Formula  Case  Theory  Remark  lg(k_fwd/s⁻¹) at 200 °C  lg(k_fwd/s⁻¹) at 300 °C  lg(k_fwd/s⁻¹) at 400 °C  log10 of the site-normalized backward rate constant in s⁻¹ at unit coverages, 300 °C  Decadic logarithm of the reactive sticking coefficient at 300 °C in the absence of blocking by the layer
H₂* dissociation to 2 H* on CO/Ru(0001) at a coverage of 9.8 CO/nm²  surface cell area 1.02 nm²  harmonic transition-state theory on optB88-vdW//rev-vdW-DF2  the same calculation in rev-vdW-DF2 missed its lab check on clean surfaces' barriers  12.6  12.7  12.8  7.4  -0.2